Calculated properties

gaseous CH3CH2CH2CHOH by ωB97M-V//ωB97X-D3(BJ) (remark: not checked against measurements; the ion is at best metastable) => adiabatic electron affinity -0.11 eV
diamond cubic Si (space group Fd-3m), In on Si's site next to interstitial O, charge +1, atom: O with 2 Si at 1.64 to 1.68 Å, part of the defect by r2SCAN ΔSCF (remark: such values missed their lab check; one k-point can split like atoms by about 0.3 eV; less sure, as charge may have moved towards the hole) => core-level O 1s binding-energy shift (relative to interstitial O at charge 0) 0.76 eV, final-state (screening) part of the O 1s shift (relative to interstitial O at charge 0) -0.42 eV
HfF4 + Si2H6 → HfHF3 + SiH3SiH2F (gas-phase ligand exchange) by ωB97X-D3(BJ) => Hf-F distance (reacting bond in the first reactant) 1.90 Å, Hf-F Mayer bond order (reacting bond in the first reactant) 0.98, Hirshfeld charge on the Hf in the first reactant 1.07 e, Si-H distance (reacting bond in the second reactant) 1.49 Å, Si-H Mayer bond order (reacting bond in the second reactant) 0.95, Hirshfeld charge on the Si at the reaction site in the second reactant 0.2 e
gaseous CoF(CO), name: carbonylfluorocobalt by B2GP-PLYP-D3(BJ)//ωB97X-D3(BJ) (remark: not checked against measurements) => vertical ionization energy 9.79 eV, adiabatic ionization energy 9.23 eV, adiabatic electron affinity 0.83 eV
CH2 adsorbed on Mo/Si-terminated tetragonal MoSi2(110) by rev-vdW-DF2 (remark: this method missed its lab check) => formation energy (against CH4(g) and H2(g)) 0.57 eV
pristine (100) surface of TiN, hexafluoroacetylacetone (enol) adsorbed, A = 1.16 nm² per cell by r2SCAN+rVV10 => shortest distance from the molecule's O to the surface's Ti 2.01 Å, shortest distance from the molecule's C to the surface's Ti 2.32 Å, elongation of the molecule's most stretched C-O bond on adsorption 12 %, net Bader charge of the adsorbed molecule -1.39 e
gas-phase reaction Ti(NHtBu)(NMe2)3 → Ti(NH2)(NMe2)3 + Me2C=CH2 by ωB97M(2)//PBE0-D3(BJ) (remark: not checked against measurements) => reaction enthalpy at 298 K 74.7 kJ/mol
aqueous-phase reaction between CH3C(O)OOH and GeF3(GeH3) forming CH3COOH and GeF3(OGeH3), 1 mol dm⁻³ in pure water, undissociated forms, no explicit solvent by ωB97M-V/SMD//B3LYP-D4 (remark: checked against only a few measurements) => Gibbs energy of reaction at 25 °C -331.4 kJ/mol, electronic energy of reaction -336.1 kJ/mol
the gas-phase reaction CrCp2 + NH3 → CrCp(NH2) + CpH by ωB97M-V//PBE0-D3(BJ) (remark: not checked against measurements; unsure, as CCSD(T) disagrees; a ground state's spin is unsure) => reaction enthalpy at 298 K 120.3 kJ/mol, Gibbs energy of reaction at 298 K and 1 bar 108 kJ/mol, Gibbs energy of reaction at 500 K and 1 bar 99 kJ/mol, Gibbs energy of reaction at 700 K and 1 bar 90 kJ/mol
tetragonal Al3Ru2 (space group I4/mmm), off-stoichiometric, +0.2 at.% Ru by r2SCAN + dilute-defect thermodynamics (remark: this method missed its lab check on diffusion in compounds; a lower path may exist; uses lower magnetic states in which it wasn't relaxed) => effective activation energy at 300 °C of diffusion by the Ru interstitial, formation plus migration (in the basal plane) 5.54 eV
initially clean W(110) with 7.1 F atoms added per nm², recoil ejection of F from the surface, 5.525 eV primary knock-on atom F in the topmost position, 2 F–W bonds to the slab, directed along the normal toward vacuum, 0.85 nm² cell, 0 K, one simulation by r2SCAN molecular dynamics => force pulling the F back (at 7.43 fs) 2.86 eV/Å, force pulling the F back (at 16.1 fs) 2.54 eV/Å, force pulling the F back (at 24.9 fs) 1.81 eV/Å, force pulling the F back (at 37.89 fs) 0.90 eV/Å, force pulling the F back (at 53.38 fs) 0.30 eV/Å, force pulling the F back (at 67.61 fs) 0.17 eV/Å
clean molybdenum (110) surface, bis(ethylcyclopentadienyl)ruthenium adsorbed, A = 1.12 nm² per cell by r2SCAN+rVV10 (remark: the adsorbed molecule has a nearly broken bond) => change in the cell's dipole moment on adsorption (positive if its positive end points outward) 0.84 e Å, change in work function on adsorption -1.40 eV, zero-point correction to the adsorption energy -0.30 eV, harmonic entropy of adsorption (250 °C, 1 bar) -209 J/(mol K)
an extra Sn atom in amorphous SiO2, charge +1, Fermi level at mid-gap, mean over cells' lowest sites by DFT (r2SCAN) (remark: not checked against measurements; a learned potential made the glass) => solution energy (against bulk Sn) 2.10 eV, solution energy (against a free Sn atom) -1.03 eV
bare, unpassivated (110) NiAl, C atom (bonded to 3 H and Si; one of 3 alike) of intact adsorbed SiHMe3, surface coverage 1.08 nm⁻² by RPBE ΔSCF on r2SCAN+rVV10 geometries (remark: not checked against measurements; the hole is probably overscreened in this small cell) => core-level C 1s binding-energy shift (relative to C bonded to 3 H and Si in gaseous SiHMe3, after adding the adsorbate-free surface's work function) -0.78 eV
monolayer SnSe2 on a polar monolayer of CuInP2Se6, √3×√3 on 1×1 cells, rotated by 30°, the polar layer strained to fit, as the polar layer's dipole switches from away from SnSe2 to toward it by rev-vdW-DF2 (remark: not checked against measurements) => change in energy -0.81 meV/Å², change in the electrostatic potential step (vacuum above minus below) 0.537 V, change in the conduction band offset (SnSe2's edge minus the polar layer's) -0.213 eV, change in the mean electrostatic potential at SnSe2's atoms relative to the polar layer's 0.242 V
extra lithium atom in CH2-bridged organosilicate glass (SiCOH) with a CH2 bridge fraction of 0.25, in charge state +1, E_F = (E_VBM + E_CBM)/2, averaged over the most favourable site per cell by PBEsol on r2SCAN geometries (remark: not checked against measurements; the glass is a bond-switching model) => solution energy (against bulk Li) -1.06 eV, solution energy (against a free Li atom) -2.73 eV
isolated system of one neutral lanthanum atom and one neutral thallium atom, lowest-energy state found, with respect to the isolated atoms by scalar-relativistic r2SCAN (remark: not checked against measurements) => interaction energy (0.9 Å apart) 586.6 eV, interaction energy (1 Å apart) 370.3 eV, interaction energy (1.1 Å apart) 237.4 eV
metal–ferroelectric–metal stack (P4mm KNbO3 (001) film, IrAl (001) electrodes with Ir termination, short-circuited), 17-cation-layer film, NbO2 termination, CsCl-structured IrAl strained to the film lattice, abrupt monodomain model by PBEsol with a finer k-mesh on r2SCAN+rVV10 geometries (remark: the same calculation in r2SCAN+rVV10 missed its lab check; the electrode is strained by up to 6.1%; sensitive to the k-mesh; carriers spilled into the film in r2SCAN+rVV10, so barriers and fields reflect a pinned band edge, not the interface; includes any change in the interface's bonding) => change in the electron barrier on polarization switching (pointing away from the electrode minus toward it) 0.46 eV
AuCu3-type Pt3Y, crystal structure from r2SCAN by PBEsol + Boltzmann transport with a constant relaxation time (remark: the same calculation in r2SCAN missed its lab check on Hall coefficients for a constant mean free path) => ordinary weak-field Hall coefficient at 295 K (negative if electron-like) 2.43 ×10⁻¹⁰ m³/C
(001)-oriented TiO2/SiO2 superlattice in the rutile structure, 1 and 3 cation planes in turn, stress-free, space group Cmmm by DFT-PBEsol (remark: not checked against measurements) => calculated band gap 1.74 eV
gaseous VF3, name: vanadium trifluoride by binary-encounter-Bethe (BEB) theory on Hartree-Fock orbitals with an ωB97M-V threshold (remark: not checked against measurements; Hartree-Fock's electronic state may differ from DFT's) => peak total electron-impact ionization cross section 5.77 Å², electron energy at the peak of the ionization cross section 124 eV
hexagonal GaN, Si-vacancy pair (Si_Ga–Vac_Ga), charge -2, atom: N with 3 Ga at 1.84 to 1.85 Å, 2.1 Å from the defect by DFT (r2SCAN) => Bader charge of N (ground state) -1.58 e, change in the Bader charge of N (from the perfect crystal) 0.03 e
t-phase ZrO2 (space group P42/nmc) with 6.25 cation% Ti, film constrained in plane to the (111) net of the polar phase, biaxially strained by -3%, own lowest-energy orientation, alloy modeled by one Zr30Ti2O64 SQS by r2SCAN+rVV10 (remark: not checked against measurements; the tetragonal cell is distorted, and is tetragonal only on average) => shortest edge of the pseudocubic cell 5.085 Å, middle edge of the pseudocubic cell 5.093 Å, longest edge of the pseudocubic cell 5.296 Å
bare amorphous Al2O3, Cl atom (bonded to Hf; Cl-Hf 2.36 Å) of intact adsorbed HfCl4, coverage 0.90 per nm² by r2SCAN on r2SCAN+rVV10 geometries (remark: one small patch, and a learned potential made the glass; at best metastable, as a reacted form is lower) => Bader charge of Cl (ground state) -0.61 e, Bader charge of Cl (with the core hole, counting its charge) 0.08 e, adsorbate's gain of Bader electrons with the core hole (which overstates the charge transfer) 0.14
O on Se's site in free-standing monolayer GeSe (puckered) by dielectric-dependent range-separated hybrid r2SCAN (remark: one charge is never the lowest in HSE06 (negative U); an unsure charge correction; such values missed their lab check) => transition level above valence band (-1/-2) 2.13 eV, transition level below conduction band (-1/-2) 0.52 eV, transition level relative to the vacuum level (-1/-2) -3.38 eV
Pd3B (space group Pnma) by RPBE//rev-vdW-DF2 (remark: not checked against measurements; counts from a falsely ferromagnetic state of an element) => energy of formation -0.26 eV per atom
adsorbate-free Ir(111), Ta atom (bonded to 5 N, and to 2 Ir of the surface) of intact adsorbed Ta(NMe2)5, surface coverage 0.98 nm⁻² by PBEsol ΔSCF on r2SCAN+rVV10 geometries (remark: its lab check passed, but had no case like this; partly dissociated, with a bond stretched by over 18%; its calibration, in a metal, may not carry over; less sure for a transition metal in a compound) => core-level Ta 4f7/2 binding energy (from the Fermi level, calibrated to one measured line) 24.04 eV
orthorhombic Ni2Si (space group Pnma), anti-site disordering, degree of long-range order η = 0.51, 1 for perfect order, 0 for a random alloy, no lattice vibrations, isotropic average by LDA + Kubo-Greenwood on PBEsol geometries (remark: not checked against measurements; the lattice partly rebuilt itself on relaxing; a cell changed shape, which a film might not allow) => residual resistivity 82.2 μΩ cm
elementary step SiF2CH3* → CH3* + SiF2* on NiSi(111) with mixed Ni/Si termination by rev-vdW-DF2 (remark: a stray imaginary mode, so a lower structure may lie near) => C-Si distance in the transition state (breaking bond) 2.07 Å, magnitude of the transition state's imaginary frequency (rigid slab) 143 cm-1, net Bader charge on the adsorbate in the transition state -0.13 e, zero-point correction to the forward barrier -0.05 eV
reaction Ru(acac)2(CO)2(g) + 2 BH3(g) → Ru(s) + 2 BH2OC(CH3)(CHC(CH3)(O))(g) + 1/4 Hacac(g) + 3/4 CO2(g), Hacac: acetylacetone (enol), acac: acetylacetonate by optB88-vdW//rev-vdW-DF2 (remark: this method missed its lab check, putting depositions too far uphill) => electronic reaction energy -4.12 eV, reaction free energy with each gas at 1 bar (200 °C) -3.79 eV, reaction free energy with each gas at 1 bar (300 °C) -3.77 eV, reaction free energy with each gas at 1 bar (400 °C) -3.74 eV
SiCO glass without hydrogen (carbon content 9 at.%, represented by Si42C10O64), one CO2 molecule, passing through a ring of 6 Si, 2 C and 4 O at one cell's bottleneck, centered 1.61 Å from the nearest atom of the glass before gas insertion, closest approach O to O 2.32 Å by transition-state theory on r2SCAN+rVV10 (remark: not checked against measurements; the glass is a bond-switching model; for the intact gas, which may also react with the glass; uncertain by an order of magnitude or more; a real film may be far more permeable) => log10 of the permeability in mol/(m s Pa) (that cell's, dilute gas, 200 °C) -48.3, log10 of the permeability in mol/(m s Pa) (that cell's, dilute gas, 400 °C) -38.8, log10 of the permeability in mol/(m s Pa) (that cell's, dilute gas, 900 °C) -29.1
dissociation of [Co(NH3)3(H2O)3]²⁺ into [Co(NH3)3(OH)]⁺, H⁺ and 2 H2O in water by PBE0-D3(BJ)/SMD//B3LYP-D4 with no outer waters and a literature proton hydration energy (remark: the same calculation in ωB97M-V/SMD missed its lab check; the method's mean absolute error on like measurements is 4.1 log units) => pKa at 25 °C 7.2